Computed values

According to DFT-r2SCAN, a substitutional Ca impurity at the Ba site (CaBa) (16-fold site) in Al6Ba5 [#187] (1 of 15 replaced) has a lattice constant a of 6.069 Å, a lattice constant c of 11.17 Å, a mean distance from the doped site to its 16 nearest neighbours of 3.929 Å and a change in volume per atom of -1.055 %. At the DFT-r2SCAN level, Pt4Mo [#139] shows a lattice constant a of 2.748 Å, a lattice constant c of 20.17 Å, a density of 19.10 g/cm³, a mean distance to the nearest neighbour of 2.744 Å and a shortest distance between two atoms of 2.741 Å. At the DFT-HSE06 level, the (110) surface plane of Al3Cu2CoZrHf2 [#38] (5.6 Å thick) shows a work function of 3.9 eV. According to HISS, PtCo2 [#139] has a density of states within about 0.2 eV of the Fermi level of 0.374 states/eV per atom, a spin polarisation near the Fermi level of -44.24 % and a largest spin moment on one atom of 2.088 μB. At the HSE12s level, the (010) surface plane of GaFeGe [#70] (4.3 Å thick) shows a magnetic moment of 1.0 μB/atom. At the rVV10 level, CdSbI [#11] (remark: without LO-TO splitting) shows a highest zone-center phonon of 173 cm-1. At the DFT-HSE06 level, the (10-10) surface plane of rhombohedral GaF3 (7.2 Å thick) shows a calculated smallest direct gap of 6.561 eV. In experiments on bulk GaF3 (R-3c), the band gap is 9.8 eV. At the DFT-r2SCAN level, the (110) surface plane of Ga4PtY [#63] (8.1 Å thick) shows a work function of 3.8 eV. At the DFT-PBEsol level, KLi2AgI4 [Aem2] shows an electron effective mass of 0.35 m_e. According to SevenNet-0 (machine-learned potential), a substitutional Si impurity at the Ti site (SiTi) in TiSn2O4 [#135] (1 of 4 replaced) has a substitution energy of 1.9 eV. At the DFT-r2SCAN level, GaAlIn4F12 [#12] shows a formation energy of -2.7 eV/atom. According to DFT-PBEsol, a neutral Mn-site vacancy (VMn) in GaFeMn2 [#123] (pure-element reservoirs, 32-atom supercell) has a formation energy of 1.5 eV. According to DFT-r2SCAN, the (100) surface plane of Al3GaLa [#107] (10.6 Å thick) has a work function of 3.8 eV. At the DFT-PBEsol level, a substitutional Cl impurity at the Se site (ClSe) in GaIn2Te2Se [#5] (1 of 5 replaced) shows a substitution energy of -0.3 eV. At the vdW-DF-cx level, Hf substituting for Ca (next to 12 Al, 3 Ba and 1 Ca) in BaCa3Al8 [P3m1] (1 in 9) shows a density of states within about 0.4 eV of the Fermi level of 0.501 states/eV per atom. According to r²SCAN+rVV10, a substitutional Si impurity at the As site (SiAs) in AsNbO4 [#2] (1 of 6 replaced) has a net spin moment of the cell of 1 μB and a largest spin moment on one atom of 0.126 μB. At the DFT-PBEsol level, Rb4Ag2PAs [Amm2] shows a hole mass (harmonic mean over directions) of 1.540 m_e. At the DFT-PBEsol level, a (100) surface slab of SnInZn2Ba (~9 Å thick, indexed on the ordered crystal's axes, outermost In replaced by Ga) shows a work function of 3.5 eV. At the DFT-PBEsol level, a neutral Te-on-Se antisite (next to 3 Sb) in a sheet of BiSbTe2Se (20-atom cell) (remark: doubtful) shows an electron affinity of 4.5 eV. At the BEEF-vdW level, a neutral Zn-on-Rh antisite (ZnRh) in Ga2ZnCuRh4 [#123] (32-atom simulation cell) shows a density of states within about 0.4 eV of the Fermi level of 0.491 states/eV per atom. According to DFT-PBEsol, the (001) surface of AuO [C2/c] (7.7 Å film) has a surface energy of 1.1 J/m2. At the DFT-HSE06 level, P substituting for O in RaB2SnO6 [R-3] (1 in 18) shows a substitution energy of 6.2 eV. At the DFT-PBEsol level, the (100) surface plane of Ga2CuHf2 [#127] (9.5 Å thick) shows a work function of 4.0 eV. According to DFT-r2SCAN, a neutral Ca-site vacancy (VCa) in NiPtCa2N [#123] (30-atom simulation cell) has a largest shift of a host atom of 0.255 Å.